Calculated properties

Co2PtNi2 (C2/m) was studied in PET-OMat-S (machine-learned potential), where its bulk elastic modulus equals 169 GPa. Within HSE12, the (001) surface of TlI3 (Pnma) (19.1 Å film) is found to have an electron affinity (EA) of 4.03 eV.